gas-phase oxidative addition Pt(acac)2 + CH3CH2I → Pt(C2H5)(acac)2I, acac: acetylacetonate
functional: r²SCAN-D4//ωB97X-D3(BJ)
remark: the same calculation in ωB97M-V missed its lab check on activation energies; backside and radical paths weren't searched
activation enthalpy at 298 K relative to the separated reactants on the singlet surface: 160.3 kJ mol⁻¹

metathesis reaction SiF4 + AlI3 → SiF3I + AlFI2 in the gas phase
functional: CCSD(T)//ωB97X-D3(BJ)
remark: not checked against measurements; the saddle lies below the separated products; its basis overbinds saddles with such heavy atoms, so the barrier is probably too low
activation enthalpy at 298 K relative to the separated reactants on the singlet surface: 52.0 kJ mol⁻¹